When oxygen vacancy near the a-Al2O3/a-InGaZnO4 interface (mixed Ga/In/Zn coordination (2/1/1), 6.6 Å inside a-InGaZnO4 from interface 2) is calculated with r²SCAN (remark: one site in one model; shallow levels aren't counted; a lower structure may be missing), the Fermi-level-independent charge state in the band gap of amorphous InGaZnO4 is 2 e. We ran HISS on an O vacancy with added F near the interface of amorphous SiO2 on amorphous InGaZnO4 (model 2) (5.7 Å into the amorphous SiO2 from interface 1) (remark: one site in one model; shallow levels aren't counted) and found that its Fermi-level-independent charge state in the band gap of amorphous InGaZnO4 is 1 e.